{"formula": "Zn2SnGeAs4", "sg": "I-4, No. 82", "xc": "SOGGA11", "effective mass of electrons [m_e]": 0.03}
{"formula": "BaMg6Sn2", "sg": "P4/mmm, No. 123", "case": "neutral missing Ba atom, 36-atom supercell, referenced to the pure elements", "xc": "r2SCAN+SOC", "remark": "doubtful", "energy of formation [eV]": 3.33}
{"formula": "beta-Ge3N4", "sg": "P63/m", "case": "Ni substituting for Ge, 1 in 18", "xc": "r²SCAN", "cell length a [Å]": 8.054, "length of lattice vector c [Å]": 3.083, "average of the 4 shortest interatomic distances from the doping site [Å]": 1.863, "per-atom volume change ΔV/V_0 [%]": 0.448}
{"formula": "Ir3PtGa4", "sg": "P4/mmm", "case": "(110) surface, 8.2 Å film", "xc": "r²SCAN", "density of states N(E) averaged over approximately E_F ± 0.2 eV [states/eV per atom]": 0.406}
{"formula": "(001)-oriented Mn3P surface", "sg": "Cmcm, No. 63", "case": "6.9-Å-thick slab", "xc": "GGA-PBEsol", "remark": "not the ground state; doubtful", "net spin moment [μ_B/atom]": 1.10}
{"formula": "GaAl5As6", "sg": "P-4m2, No. 115", "case": "neutral Ga-on-Al antisite (site 2 of 3), 48-atom host supercell", "xc": "mBJ", "optical transition energy (median) [eV]": 4.933}
{"formula": "CrGeO4", "sg": "I41md, No. 109", "xc": "LAK", "remark": "doubtful: it includes the strain energy of another functional's geometry", "heat of formation [eV atom⁻¹]": -2.00}
{"formula": "β-KSiH3", "sg": "Pnma, No. 62", "case": "Ga incorporated on the Si sublattice, substitution level 1/8", "xc": "PBEsol+D3", "remark": "doubtful: it includes the strain energy of another functional's geometry", "substitutional energy [eV]": 0.76}
{"formula": "Gd5Se2O10Br3", "sg": "C2/m, No. 12", "case": "Nb incorporated on the Se sublattice, substitution level 1/4", "xc": "HISS", "remark": "doubtful", "computed largest spacing between adjacent energy levels near the Fermi level [eV]": 3.212}
{"formula": "(100)-oriented TiPd2Au4 surface", "sg": "C2/m, No. 12", "case": "4.5-Å-thick slab", "xc": "HSE", "remark": "doubtful: it includes the strain energy of another functional's geometry", "E_surf [J m⁻²]": 1.31}
{"formula": "Ba2SrPd4Sn3", "sg": "P-4m2, No. 115", "case": "neutral Pd-on-Sn antisite (4-fold site), 30-atom host supercell", "xc": "r²SCAN", "density of states N(E) averaged over approximately E_F ± 0.4 eV [states/eV per atom]": 0.532}
{"formula": "Rb2K2BeAs2", "sg": "R-3m, No. 166", "xc": "HSE", "effective mass of electrons [m_e]": 0.27}
{"formula": "Ba8Mg2InSn", "sg": "I4/mmm", "xc": "GGA-PBEsol", "density of states N(E) averaged over approximately E_F ± 0.4 eV [states/eV per atom]": 1.006, "ΔH_mix relative to Ba4MgIn (P4/mmm) and Ba4MgSn (P4/mmm) [meV atom⁻¹]": -1.182}
{"formula": "Mg3AlB8", "sg": "P6/mmm", "case": "neutral H interstitial, 48-atom cell, from the pure elements", "xc": "r2SCAN+D4", "remark": "doubtful: it includes the strain energy of another functional's geometry", "energy of formation [eV]": 0.75}
{"formula": "WMoSSe3", "case": "neutral Se vacancy (site 2 of 3) in a sheet, 36-atom cell", "xc": "optB88-vdW", "remark": "doubtful", "EA [eV]": 4.67}
{"formula": "gamma′-Fe3PtN", "case": "C incorporated on the N sublattice, x_C = 12.5%", "xc": "HSE", "total spin magnetic moment of the cell [μB]": 74.61, "maximum site-projected spin moment [μB]": 3.038}